{"formula": "F_O defect in a-In-Ga-O (In/Ga = 1/5)", "case": "site average, E_F at the conduction-band edge, referenced to ½F₂ and ½O₂", "xc": "r2SCAN", "remark": "a learned potential made the glass; not checked against measurements; some of its traps are shallow in r2SCAN, and may ionise in a larger cell", "E_form, charge state -1 [eV]": 0.82}
{"formula": "cyclo[CCHCHCHCH] surface species on ruthenium (0001)", "xc": "optB88-vdW//rev-vdW-DF2", "remark": "the same calculation in rev-vdW-DF2 missed its lab check", "E_f (vs. CH₄(g), H₂(g)) [eV]": 4.64}
{"formula": "interstitial F in non-crystalline Ga-Zn oxide of metal ratio Ga:Zn = 5:1", "case": "fluoride site at q = -1, bond lengths F–Ga 1.95 Å and F–Zn 2.02 Å, E_F at the CBM, referenced to ½F₂", "xc": "HISS", "remark": "a learned potential made the glass; not checked against measurements; one site in one model", "E_form, charge state -1 [eV]": -4.42}
{"formula": "CHNC adsorbed on the Ir (111) facet", "xc": "rev-vdW-DF2", "remark": "this method missed its lab check", "ΔE_f (vs. CH₄(g), NH₃(g), H₂(g)) [eV]": 3.43}
{"formula": "CH₃CH on the γ-TiAl(110) surface terminated by Al", "xc": "optB88-vdW//rev-vdW-DF2", "remark": "the same calculation in rev-vdW-DF2 missed its lab check", "E_f (vs. CH₄(g), H₂(g)) [eV]": 1.29}
{"formula": "atomic O adsorbed on Si-terminated C54-TiSi2(111)", "xc": "rev-vdW-DF2", "remark": "this method missed its lab check", "E_f (vs. H₂O(g), H₂(g)) [eV]": -1.11}
{"formula": "cyclo[CH(SiCl)CHCHCHCH] adsorbed on Si-terminated NbSi2(10-12)", "xc": "RPBE//rev-vdW-DF2", "remark": "the same calculation in rev-vdW-DF2 missed its lab check", "energy of formation from HCl(g), SiH₄(g), CH₄(g) and H₂(g) [eV]": 5.91}
{"formula": "Al(dmap)(CH3) adsorbed on Ni(111)", "case": "dmap: 1-dimethylamino-2-propoxide", "xc": "r2SCAN+rVV10//rev-vdW-DF2", "remark": "the same calculation in rev-vdW-DF2 missed its lab check", "E_f [Al(s)/CH₄(g)/H₂O(g)/NH₃(g)/H₂(g) references] [eV]": 2.21}
{"formula": "Mo(N(CH3)2)(NH2) adsorbed on Mo/N-terminated β-Mo2N(001)", "xc": "optB88-vdW//rev-vdW-DF2", "remark": "the same calculation in rev-vdW-DF2 missed its lab check", "formation energy referenced to solid Mo and gas-phase CH₄, NH₃ and H₂ [eV]": 0.11}
{"formula": "substitutional N at the O site in amorphous InGaZnO₄ quenched at 270 K/ps", "case": "O site originally coordinated by three Zn (1.89, 1.95, 2.10 Å) and one In (2.17 Å), E_F at the CBM, referenced to ½N₂ and ½O₂", "xc": "r2SCAN", "remark": "a learned potential made the glass; not checked against measurements, and a related check on crystals missed; one site in one model", "E_form, charge state +1 [eV]": 5.18, "E_form, charge state -1 [eV]": 3.57}
{"formula": "N(ads) on Mo(321)", "xc": "rev-vdW-DF2", "remark": "this method missed its lab check", "E_f (vs. NH₃(g), H₂(g)) [eV]": -0.85}
{"formula": "CH₃C(C)CH₃ adsorbed on the Al/Ni-terminated NiAl(110) surface", "xc": "rev-vdW-DF2", "remark": "this method missed its lab check", "E_f (vs. CH₄(g), H₂(g)) [eV]": 3.58}
{"formula": "O vacancy near the interface of HfO₂/SiO₂ on Si(001)", "case": "0.9 Å into the amorphous SiO2 from interface 4, the lower (001) face of Si against SiO2, at a site bonded to 2 Si, Fermi level at the VBM of Si, against O2 molecules", "xc": "HISS", "remark": "one site in one model; not checked against measurements", "E_form(q = +1) [eV]": 6.28, "E_form(q = 0) [eV]": 5.66}
{"formula": "interstitial O in non-crystalline Ga-Zn oxide of metal ratio Ga:Zn = 1:1", "case": "site forming a peroxide in charge state 0, one O bonded to Ga (1.91 Å) and Zn (2.00 Å), the other to Ga (1.89 Å) and Zn (2.32 Å), Fermi level at the CBM, relative to ½O₂", "xc": "DD-PBE0", "remark": "a learned potential made the glass; not checked against measurements, and a related check on crystals missed; a single hole may be bound too weakly; one site in one model; a lower form of another sort isn't counted", "E_form, charge state -1 [eV]": -0.47}
{"formula": "Cl interstitial in 10:1:1 (In:Ga:Zn) amorphous In-Ga-Zn oxide", "case": "at a site where it rests at charge -1 as a chloride ion, with Cl bonded to In at 2.65 Å, In at 2.69 Å, In at 2.99 Å, In at 3.00 Å, Fermi level at the conduction band minimum, against ½Cl2", "xc": "DD-PBE0", "remark": "a learned potential made the glass; not checked against measurements; one site in one model", "E_form, charge state -1 [eV]": -0.88}
{"formula": "peroxide defect formed by hole self-trapping (charge state +2) in amorphous In-Ga-Zn-O (In:Ga:Zn = 5:1:3)", "case": "on atoms within a few Å of an O site at the top of the valence band, originally bonded to Zn at 1.95 Å, Zn at 2.05 Å, In at 2.15 Å, In at 2.19 Å, Fermi level at the conduction band minimum, against the perfect film", "xc": "HSE06", "remark": "a learned potential made the glass; not checked against measurements, and a related check on crystals missed; one site in one model", "E_form, charge state +2 [eV]": 2.91}
{"formula": "Al(CH₃)₃Cl adsorbed on the W (110) facet", "xc": "r2SCAN+rVV10//rev-vdW-DF2", "remark": "the same calculation in rev-vdW-DF2 missed its lab check; a bond is so stretched that an adsorbate may be little more than its pieces; some starts fell apart, so it may be short-lived", "formation energy referenced to solid Al and gas-phase CH₄, HCl and H₂ [eV]": -2.28}
{"formula": "O vacancy near the interface of monoclinic-phase HfO₂(001) on an amorphous SiO₂ layer", "case": "3.4 Å into the monoclinic HfO2 from interface 1, at a site bonded to 3 Hf, Fermi level at the VBM of monoclinic HfO2, against O2 molecules", "xc": "r2SCAN", "remark": "one site in one model; not checked against measurements", "E_form(q = 0) [eV]": 6.74, "E_form(q = -1) [eV]": 11.37, "E_form(q = -2) [eV]": 15.76}
{"formula": "Mo(CO)* on Si-terminated Mo₃Si(110)", "xc": "RPBE//rev-vdW-DF2", "remark": "the same calculation in rev-vdW-DF2 missed its lab check", "formation energy referenced to solid Mo and gas-phase CH₄, H₂O and H₂ [eV]": 2.34}
{"formula": "SiH2I adsorbed on Ru/Si-terminated CsCl-type RuSi(110) precovered with 6.2 CO per nm²", "case": "in-plane cell area 0.97 nm²", "xc": "optB88-vdW//rev-vdW-DF2", "remark": "the same calculation in rev-vdW-DF2 missed its lab check on clean surfaces", "ΔE_f (vs. SiH₄(g), HI(g), H₂(g)) [eV]": -1.83, "ΔE_ads relative to the clean surface (positive = weaker adsorption) [eV]": 0.44}
{"formula": "Si-terminated hexagonal MoSi₂(10-11) with adsorbed CHNH₂", "xc": "rev-vdW-DF2", "remark": "this method missed its lab check", "ΔE_f (vs. CH₄(g), NH₃(g), H₂(g)) [eV]": 0.84}
{"formula": "Al/Rh-terminated RhAl(110) surface with adsorbed CpAl(N(CH₃)₂)2", "xc": "r2SCAN+rVV10//rev-vdW-DF2", "remark": "the same calculation in rev-vdW-DF2 missed its lab check; some starts fell apart, so it may be short-lived", "formation energy E_f with respect to Al(N(CH₃)₂)2Cp(g) [eV]": -3.36, "formation energy referenced to solid Al and gas-phase CH₄, NH₃ and H₂ [eV]": 7.09}
{"formula": "F_O defect in a-Ga-Zn-O (Ga/Zn = 1/5)", "case": "O site whose first shell was Zn at 1.90, 1.95, 1.99 and 2.06 Å, electron chemical potential at the CBM, atomic chemical potentials set by ½F₂ and ½O₂", "xc": "r2SCAN", "remark": "a learned potential made the glass; not checked against measurements; one site in one model", "E_form, charge state +1 [eV]": -0.60}
{"formula": "AlF(CH₃CH(CH₂)CH₃)3 adsorbed on the mixed Al–Ir termination of IrAl(110)", "xc": "optB88-vdW//rev-vdW-DF2", "remark": "the same calculation in rev-vdW-DF2 missed its lab check; a bond is so stretched that an adsorbate may be little more than its pieces", "formation energy referenced to solid Al and gas-phase CH₄, HF and H₂ [eV]": 4.17}